DFT results

## substitutional C on an Al site near the amorphous Al<sub>2</sub>O<sub>3</sub>/amorphous InGa<sub>3</sub>Zn<sub>2</sub>O<sub>8</sub> interface, 5-coordinated site (all O) in amorphous InGa<sub>3</sub>Zn<sub>2</sub>O<sub>8</sub>, 0.6 Å away from interface 1
TASK results
remark: one site in one model; shallow levels aren't counted
stable charge state q for any E<sub>F</sub> in the a-InGa<sub>3</sub>Zn<sub>2</sub>O<sub>8</sub> gap: 1 e